1. Hf3CSb in Cmcm: MS0 density of states within about 0.2 eV of the Fermi energy 0.400 states/eV per atom
2. ZnPdYb, film, in (001) orientation,, approximately 8 Å thick, with Ce on the outermost Yb sites: TM (remark: doubtful) density of states within about 0.2 eV of the Fermi energy 0.819 states/eV per atom